Calculated properties

Crystal & Space group & System & Method & Result \\
\hline
WCoB & Pnma & r2SCAN structure, axes b < a < c & PBEsol & ballistic-limit conductance per cross-sectional area, current crossing the (111) plane 0.219 ×10¹⁵ S/m² \\
Ge$_2$NiY & Cmcm & r2SCAN-relaxed structure, a < c < b & PBEsol & ballistic-limit conductance per cross-sectional area, current crossing the (001) plane 0.556 ×10¹⁵ S/m²; ballistic-limit conductance per cross-sectional area, current crossing the (100) plane 0.549 ×10¹⁵ S/m²; ballistic-limit conductance per cross-sectional area, current crossing the (010) plane 0.381 ×10¹⁵ S/m²; ballistic-limit conductance per cross-sectional area, current crossing the (110) plane 0.544 ×10¹⁵ S/m²; ballistic-limit conductance per cross-sectional area, current crossing the (101) plane 0.543 ×10¹⁵ S/m²; ballistic-limit conductance per cross-sectional area, current crossing the (011) plane 0.551 ×10¹⁵ S/m² \\